First-principles data

| compound | symmetry | case | theory | remark | lattice thermal conductivity at 200 K [W/(m K)] | lattice thermal conductivity at 400 K [W/(m K)] | lattice thermal conductivity at 600 K [W/(m K)] |
|---|---|---|---|---|---|---|---|
| aluminum antimonide | F-43m | Si_{Sb}, 1E20 defects/cc, defect charge -1, free-carrier scattering off | HSE06 (partly with r²SCAN force constants) + T-matrix and Boltzmann transport | the same calculation in r2SCAN missed its lab check on dopants that give free carriers; the defect's scattering is probably a little low | 48.1 | 26.9 | 18.6 |
| diamond cubic silicon | Fd-3m | Zn_{Si}, charge state 0, 2 unpaired spins, defect concentration 1e20 cm⁻³ | r²SCAN + T-matrix and Boltzmann transport | this method missed its lab check; leaves out scattering by the defect's spin or reorientation; rough, as its electronic state depends on the k-points; sensitive to a small gap between the defect's levels | 101 | 55.7 | 39.9 |
| monoclinic HfO2 | P21/c | Y on Hf's site, charge -1, no free-carrier scattering, 1e20 defects/cm³, averaged over directions | PBEsol (partly with r²SCAN force constants) + T-matrix and Boltzmann transport | the same calculation in r2SCAN missed its lab check on dopants that give free carriers; the defect's scattering is probably a little low; the host's anharmonic force constants fit less well than usual | 19.8 | 9.10 | 6.14 |
| periclase (magnesia) | - | Zn_{Mg}, neutral defects at 1e20 cm⁻³ | HSE06 (partly with r²SCAN force constants) + T-matrix and Boltzmann transport | the same calculation in r2SCAN missed its lab check | 70.2 | 34.8 | 22.3 |
| indium gallium zinc oxide | R3m | Sn_{In}, ordered structure, charge state +1, phonon-carrier scattering neglected, defect concentration 1×10²⁰ cm⁻³, directionally averaged | r²SCAN + T-matrix and Boltzmann transport | this method missed its lab check on dopants that give free carriers; the defect's scattering is probably a little low; the real, disordered material conducts heat much less well | 41.8 | 16.9 | 10.7 |
| α-Al2O3 | R-3c | Li on Al's site, charge -2, no free-carrier scattering, 1e20 defects/cm³, averaged over directions | r²SCAN + T-matrix and Boltzmann transport | this method missed its lab check on dopants that give free carriers; the defect's scattering is probably a little low | 64.8 | 24.9 | 16.2 |
| 3C-SiC | F-43m | Pd on Si's site, charge +2, no free-carrier scattering, 1e20 defects/cm³ | HSE06 (partly with r²SCAN force constants) + T-matrix and Boltzmann transport | the same calculation in r2SCAN missed its lab check on dopants that give free carriers; the defect's scattering is probably a little low; may not be converged in the phonon mesh; from a small supercell, whose images affect the defect strongly | 272 | 170 | 125 |
| zinc-blende indium(III) arsenide | F-43m | Si_{i}, 1E20 defects/cc, defect charge +2, free-carrier scattering off | HSE06 (partly with r²SCAN force constants) + T-matrix and Boltzmann transport | the same calculation in r2SCAN missed its lab check on dopants that give free carriers; the defect's scattering is probably a little low | 25.8 | 13.5 | 8.96 |
| cubic diamond (carbon) | - | In_{C}, 1E20 defects/cc, defect charge -1, free-carrier scattering off | PBEsol (partly with r²SCAN force constants) + T-matrix and Boltzmann transport | the same calculation in r2SCAN missed its lab check on dopants that give free carriers; from a small supercell, whose images affect the defect strongly | 640 | 441 | 396 |
| zinc-blende InP | F-43m | F on P's site, neutral, F relaxed off the site, like an interstitial beside a vacancy, 1e20 defects/cm³ | r²SCAN + T-matrix and Boltzmann transport | this method missed its lab check; rough, as an atom is too loosely held to be harmonic | 19.7 | 12.2 | 9.01 |
| zinc-blende AlAs | F-43m | Li on Al's site, charge -2, no free-carrier scattering, 1e20 defects/cm³ | r²SCAN + T-matrix and Boltzmann transport | this method missed its lab check on dopants that give free carriers; the defect's scattering is probably a little low; the change in the bonds probably reaches beyond the atoms calculated | 54.7 | 31.7 | 23.0 |
| diamond-cubic germanium | - | Ni_{i}, neutral defects at 1e20 cm⁻³ | PBEsol (partly with r²SCAN force constants) + T-matrix and Boltzmann transport | the same calculation in r2SCAN missed its lab check; the host's gap nearly or wholly closes in this functional; rough, as an atom is too loosely held to be harmonic; sensitive to a small gap between the defect's levels | 51.2 | 26.8 | 18.0 |
| zinc-blende gallium(III) arsenide | F-43m | Li_{Ga}, 1E20 defects/cc, defect charge -2, free-carrier scattering off | PBEsol (partly with r²SCAN force constants) + T-matrix and Boltzmann transport | the same calculation in r2SCAN missed its lab check on dopants that give free carriers; the defect's scattering is probably a little low; the change in the bonds probably reaches beyond the atoms calculated; from a small supercell, whose images affect the defect strongly | 27.0 | 15.6 | 11.0 |
| beta-silicon nitride | - | H_{i}, defect charge +1, conc. 1E20 cm-3, w/o free-carrier scattering, directional avg. | r²SCAN + T-matrix and Boltzmann transport | this method missed its lab check on dopants that give free carriers; the defect's scattering is probably a little low; this method makes the pure crystal's conductivity far too high | 306 | 122 | 75.0 |
| zinc-blende GeSi | - | Br_{Ge}, ordered cell, defect charge +1, defect density 1e20 cm⁻³, scattering by free carriers not included | r²SCAN + T-matrix and Boltzmann transport | this method missed its lab check on dopants that give free carriers; rough, as its electronic state depends on the k-points; the real, disordered material conducts heat much less well; rough, as an atom is too loosely held to be harmonic | 45.8 | 27.8 | 21.4 |
| α-Ga2O3 | R-3c | Mo on Ga's site, charge +3, no free-carrier scattering, 1e20 defects/cm³, averaged over directions | PBEsol (partly with r²SCAN force constants) + T-matrix and Boltzmann transport | the same calculation in r2SCAN missed its lab check on dopants that give free carriers; the defect's scattering is probably a little low; the change in the bonds probably reaches beyond the atoms calculated | 19.0 | 9.40 | 6.44 |